DFT results

Crystal, Space group, System, Functional, Remark, Result
Os (osmium), #194, Te on Os's site at the I2 stacking fault on (0001), PBEsol on r2SCAN geometries, not checked against measurements; the reference site may not be converged, segregation energy at the site closest to the fault plane (negative = bound) -1.007 eV
Ta (elemental tantalum), #229, "Cr on Ta's site at the coherent twin boundary on (112), after sliding sideways from the ideal structure", RPBE on r2SCAN geometries, not checked against measurements; the reference site may not be converged; this method finds another magnetic state, segregation energy at the site closest to the fault plane (negative = bound) 0.066 eV
SiC, F-43m, "O on C's site at the intrinsic stacking fault on (111), charge 0", r2SCAN (VASP), not checked against measurements; the charge may not stay on the guest; a lower structure may be missing, "segregation energy at the site closest to the fault plane (negative = bound) 0.558 eV; ΔE_seg (most favorable site near the fault, negative = segregation favored) 0.182 eV; change in the fault energy per 1% of sites (of the C sites, estimated for a dilute random solution) 30.4 mJ/m²"
substitutional Mg at the Ni site 1.4 Å below the Al-terminated NiAl(100) surface, -, -, RPBE on rescaled rev-vdW-DF2 geometries, the same calculation in rev-vdW-DF2 missed its lab check on pure metals, ΔE_seg (this site minus the equivalent site at 4.3 Å depth) -0.23 eV
Ru (elemental ruthenium), #194, Hf on Ru's site at the coherent twin boundary on (10-11), PBEsol on r2SCAN geometries, not checked against measurements; the reference site may not be converged, "ΔE_seg (smaller-volume site in the fault plane, negative = segregation favored) 0.272 eV; ΔE_seg (most favorable site near the fault, negative = segregation favored) -0.554 eV"
Nb in place of one Ti atom 0.2 Å below the TiN(100) surface, -, -, RPBE on rescaled rev-vdW-DF2 geometries, "the same calculation in rev-vdW-DF2 missed its lab check on pure metals; reference state: run without spin, though it may be magnetic", ΔE_seg (this site minus the equivalent site at 4.2 Å depth) -0.21 eV
AlN (aluminium nitride), #186, "interstitial H at the I2 stacking fault on (0001), charge +1", PBEsol on r2SCAN geometries, not checked against measurements, "minimum segregation energy over sites in the planar fault, for the side of the polar fault on which the defect has the lower energy, negative if bound to the fault -0.067 eV; segregation energy (on the site near the fault that is lowest in r2SCAN, but not in this method, negative if bound, from the side of the polar fault on which the guest's energy is lower) -0.019 eV"
Pt (platinum), #225, Ta on Pt's site at the top of the slip by 1/6[11-2] on (111), PBEsol on r2SCAN geometries, not checked against measurements, "segregation energy at the site closest to the fault plane (negative = bound) -0.066 eV; ΔE_seg (most favorable site near the fault, negative = segregation favored) -0.092 eV"
Ag, Fm-3m, P on Ag's site at the coherent twin boundary on (111), r2SCAN (VASP), not checked against measurements, segregation energy at the site closest to the fault plane (negative = bound) -0.024 eV
Hf, P63/mmc, Mn on Hf's site at the I2 stacking fault on (0001), PBEsol on r2SCAN geometries, not checked against measurements, "segregation energy at the site closest to the fault plane (negative = bound) -0.052 eV; ΔE_seg (most favorable site near the fault, negative = segregation favored) -0.108 eV"
HfN (hafnium(III) nitride), #225, Si on N's site at the coherent twin boundary through the cations on (111), RPBE on r2SCAN geometries, not checked against measurements; the reference site may not be converged, segregation energy at the site closest to the fault plane (negative = bound) -0.375 eV
InP (indium monophosphide), #216, "B on In's site at the coherent twin boundary on (111), a rotation twin, charge 0", HSE06 on r2SCAN geometries (VASP), not checked against measurements; a relaxation didn't converge, "segregation energy at the site closest to the fault plane (negative = bound) 0.046 eV; ΔE_seg (most favorable site near the fault, negative = segregation favored) -0.018 eV"
CdSe (cadmium(II) selenide), #186, "P on Se's site at the I2 stacking fault on (0001), charge -1", r2SCAN (VASP), not checked against measurements; uncertain by about 0.01 eV from the potential step across the fault, "dopant segregation energy at the site closest to the fault plane, taken from the side of the polar fault with the lower dopant energy, negative values meaning segregation is favored 0.014 eV; minimum segregation energy over sites near the planar fault, for the side of the polar fault on which the defect has the lower energy, negative if bound to the fault -0.003 eV"
single tin solute atom on a substitutional site 2.2 Å below the (0001) surface of titanium, -, -, BEEF-vdW on rescaled rev-vdW-DF2 geometries, "the same calculation in rev-vdW-DF2 missed its lab check on pure metals; magnetic, but relaxed without spin; reference state: magnetic, but relaxed without spin", ΔE_seg (this site minus the equivalent site at 4.5 Å depth) 0.37 eV